DFT results

Calculations on C1 Hf3 N3 Ta1 (space group Pm-3m) with SevenNet-l3i5 (machine-learned potential) yield a mean atomic volume of 11.6 Å³/atom.